Computed values

silicon carbide in No. 186, C interstitial at the Si-core 90° basal Shockley partial dislocation, 4H polytype, Burgers vector 1/3⟨1-100⟩, line along ⟨11-20⟩, glide plane (0001), core structure: glide set, with the double-period reconstruction, one defect per 12.3 Å of line by HSE06 on r²SCAN geometries (remark: the same calculation in r2SCAN missed its lab check in Si; the core shifts or is rebuilt, so it depends on the defects' spacing) => binding energy to the dislocation (positive = attractive) at a Fermi level 0.6 eV above the VBM 3.65 eV, binding energy to the dislocation (positive = attractive) at a Fermi level 2.91 eV above the VBM 4.14 eV